Calculated properties

Compound & Method & Minimum Mo–Mo separation [angstrom] \\
\hline
Σ51 (1 1 10)[1-10] symmetric tilt grain boundary in bcc Mo & DFT (r2SCAN) & 2.39 \\